Calculated properties

InP in F$\bar{4}$3m, ordered Mg-for-In substitution (1 per 8 In sites), neutral In$_7$MgP$_8$ supercell, space group F$\bar{4}$3m, (111)[11$\bar{2}$] shear, all other stress components relaxed; GGA-PBEsol (remark: not checked against measurements; earlier instabilities weren't tested); ideal shear strength (first peak of the true stress) 3.22 GPa; engineering shear strain at the peak stress 31.5 %; change in the ideal shear strength from the pure host's -19.0 %